Calculations on an O atom (bonded to 1 In, 1 Ga and 1 Zn; 2.76 Å from the defect) at an O vacancy holding one H (charge +1; as H on metal; the missing O was bonded to 1 In, 1 Ga and 1 Zn; nearest metals Ga at 1.6 Å, Zn at 2.1 Å, In at 2.5 Å, Zn at 3.0 Å and In at 3.6 Å) in amorphous InGaZnO4 of low density (5.24 g/cm³) with LAK on r²SCAN geometries (remark: such values missed their lab check; a learned potential made the glass) yield an oxygen-17 quadrupolar coupling C_Q of 4.86 MHz.